DFT results

vdW-DF-cx run on rhombohedral InN₂Sc (R3m, no. 160) finished: enthalpy of formation = -1.10 eV/atom
DFT-LDA run on orthorhombic CuSbSe (Pmn2₁, no. 31) finished: enthalpy of formation = -0.09 eV/atom
r2SCAN meta-GGA run on Rb3ICl2F6 (C2/m) finished: enthalpy of formation = -1.89 eV/atom
BEEF-vdW run on Sc2TeS (R3m) finished: enthalpy of formation = -1.51 eV/atom
DFT-LDA run on monoclinic Cd₃Se₃Te₂Zn₂ (Cm, no. 8) (remark: doubtful: it includes the strain energy of another functional's geometry) finished: enthalpy of formation = -0.47 eV/atom
HSE06 hybrid DFT run on orthorhombic Br₃ClCsLi₂Rb (Amm2, no. 38) finished: enthalpy of formation = -1.88 eV/atom
MS0 run on La2Al3C (Imm2) finished: enthalpy of formation = -0.22 eV/atom
r2SCAN+SOC run on trigonal CHf₄NSi₂ (P3̄m1, no. 164) finished: enthalpy of formation = -1.02 eV/atom
r2SCAN+D4 run on trigonal Al₂Ga₃InP₆ (P3m1, no. 156) (remark: doubtful: it includes the strain energy of another functional's geometry) finished: enthalpy of formation = -0.53 eV/atom
DFT (PBEsol) run on triclinic CsH₂N (P1, no. 1) finished: enthalpy of formation = -0.39 eV/atom; vs experimental value: CsH2N (P4/nmm): formation enthalpy -28.2 kcal/mol (298 K)
r2SCAN+SOC run on monoclinic Cs₃LaLu₂S₆ (Cm, no. 8) (remark: doubtful: it includes the strain energy of another functional's geometry) finished: enthalpy of formation = -2.11 eV/atom
r2SCAN meta-GGA run on cubic Ba₆Se₈Zr (Fm3̄m, no. 225) finished: enthalpy of formation = -2.21 eV/atom
SevenNet-l3i5 (machine-learned potential) run on rhombohedral NaSScSe (R3m, no. 160) finished: enthalpy of formation = -1.58 eV/atom
r2SCAN meta-GGA run on monoclinic CaMg₃O₂S₂ (C2, no. 5) finished: enthalpy of formation = -2.28 eV/atom
r2SCAN meta-GGA run on Sc3In3AlN7 (R3m) finished: enthalpy of formation = -1.03 eV/atom
DFT (PBEsol) run on orthorhombic AlIrRuTa (Pmmm, no. 47) finished: enthalpy of formation = -0.61 eV/atom